## low-density a-InGaZnO4 model with ρ = 5.53 g·cm⁻³, Zn atom (bonded to 4 O; 3.38 Å from the defect) at an O vacancy holding two H (charge +2; as one H on metal and a hydroxyl; the missing O was bonded to 2 In and 1 Zn; nearest metals In at 2.1 Å, In at 2.1 Å, Zn at 2.6 Å, Zn at 3.6 Å and Zn at 3.6 Å)
r²SCAN results
remark: such values missed their lab check; a learned potential made the glass
quadrupole coupling C_Q of ⁶⁷Zn: -20.6 MHz
field-gradient asymmetry η: 0.36

## entrance-channel complex of the gas-phase RhCl(CO)2 + Si2H6 → RhH(CO)2 + SiH3SiH2Cl exchange reaction, singlet
r2SCAN-D4//ωB97X-D3(BJ) results
remark: not checked against measurements
enthalpy at 298 K relative to the separated reactants: -90.5 kJ/mol

## BCl2/Ru(0001) adsorption system
rev-vdW-DF2 results
remark: some starts fell apart, so it may be short-lived
net Bader charge on the adsorbate: -0.34 e
work function change on adsorption (one adsorbate per 1.02 nm²): -0.18 eV
highest harmonic wavenumber of the adsorbate: 602 cm-1

## adsorbed layer of Ti atoms on Si-terminated C54-TiSi2(111), 1.36 nm² cell
rev-vdW-DF2 results
remark: not checked against measurements; lies above a mixture of thinner and denser layers in rev-vdW-DF2; the program warned about an electronic state; may be far too high, as forms that rebuild the surface were set aside
mean formation energy per adsorbate (13.2 per nm², against Ti(s)): 0.01 eV

## amorphous In-Ga-Zn oxide (In:Ga:Zn = 1:2:1), In atom (neighbours O at 2.07, 2.22, 2.25, 2.26 and 2.31 Å; H at 1.88 Å; nearest metal Ga at 2.97 Å; 1.88 Å from the defect) at an O vacancy holding one H (charge -1; as H on metal; the missing O was bonded to 2 In and 1 Ga; nearest metals Ga at 1.6 Å, In at 1.9 Å, In at 2.3 Å, In at 3.2 Å and Zn at 3.3 Å)
HSE06 ΔSCF on r2SCAN geometries results
remark: not checked against measurements; a learned potential made the glass; metals trap two of the electrons, and in HSE06 such forms are almost never as stable as charge +1; without the cell's charged background, about 0.2 eV higher per unit of positive charge
core-level In 3d binding-energy shift (relative to its element's mean in the defect-free film): 0.08 eV

## reaction IrCp(CO)2* → IrCp(CO)* + CO* on Al/Ir-terminated IrAl(110)
optB88-vdW//rev-vdW-DF2 results
remark: this method puts whole depositions too far uphill
reaction energy (each species adsorbed separately): -0.64 eV

## amorphous In-Ga-Zn-O (In:Ga:Zn = 1:4:1), Ga atom (neighbours O at 1.82, 1.87 and 1.91 Å; nearest metal Zn at 2.61 Å; 3.89 Å from the defect) with the most spin in its sphere at an O vacancy holding one H (charge 0; as H on metal; the missing O was bonded to 1 In, 1 Ga and 2 Zn; nearest metals Zn at 1.7 Å, Zn at 1.9 Å, Ga at 2.2 Å, In at 2.4 Å and Ga at 3.5 Å)
LAK on r2SCAN geometries results
remark: not checked against measurements; a learned potential made the glass; the isotropic part lacks core polarization; this form is never the stable one in HSE06
isotropic ⁶⁹Ga hyperfine coupling: 1770 MHz
principal ⁶⁹Ga hyperfine value (smallest in size): 1696 MHz
principal ⁶⁹Ga hyperfine value (middle in size): 1698 MHz
principal ⁶⁹Ga hyperfine value (largest in size): 1916 MHz

## wurtzite Al0.75Sc0.25N with 8.33% Ga on the cation sublattice, (0001) film at +3% biaxial strain, one quasi-random Al32Sc12Ga4N48 cell, uniform polarization reversal through the layered hexagonal structure
r2SCAN+rVV10 results
volume per cation site (at the transition state): 20.87 Å³
c/a ratio (at the transition state): 1.317
computed band gap (at the transition state): 2.2 eV

## Al-terminated Al3Ta(110) with one Ta atom 4.0 Å below the surface replaced by Sb, Sb relaxes off the site
rev-vdW-DF2 results
height of Sb above the clean surface's top atoms: -2.95 Å
displacement of Sb from the lattice site: 1.02 Å
distance from Sb to the nearest Al: 2.76 Å
distance from Sb to the nearest Ta: 3.13 Å
Bader charge of Sb: -1.25 e
largest displacement of a host atom: 0.90 Å

## amorphous fluorinated silicon oxide (SiOF) with 7 at.% fluorine (simulation cell Si36F8O68), reaction Si-O + H2 → Si-H + H-O of one molecule with one Si-O bond, at one 1.62 Å bond picked as typical, with the attacked Si bonded to 4 O, and the leaving O to 2 Si at an angle of 128° to the bond
r2SCAN+rVV10 results
remark: not checked against measurements; the glass is a bond-switching model
energy of the molecule beside the bond before it reacts (relative to the free gas and the empty glass): -0.13 eV

## a-Si3N4 with an areal density of 4.3 per nm² for NH2 and 4.3 per nm² for NH, RuO4 adsorbed on a full inhibitor layer of trichloro(propyl)silane (bound by Si(nPr)Cl3 + H* → SiC3H7Cl2* + HCl; 2.6 per nm²), less one molecule per cell,, 1.16 nm² cell
transition-state theory on r2SCAN+rVV10 results
remark: not checked against measurements; one patch of a glass that a learned potential made; the slab has a lower form; with estimated vibrations
Arrhenius activation energy of molecular desorption (250 °C): 0.50 eV
log10 of the prefactor of molecular desorption in s⁻¹ (250 °C): 15.4
log10 of the rate constant of molecular desorption in s⁻¹ (150 °C): 9.4
log10 of the rate constant of molecular desorption in s⁻¹ (250 °C): 10.6
log10 of the rate constant of molecular desorption in s⁻¹ (350 °C): 11.3

## an isolated pair of neutral Cl and Rh atoms, lowest electronic state found, head-on collision, by centre-of-mass energy
scalar-relativistic ωB97M-V results
remark: not checked against measurements
distance of closest approach (at 1000 eV): 0.557 Å
distance of closest approach (at 3000 eV): 0.3813 Å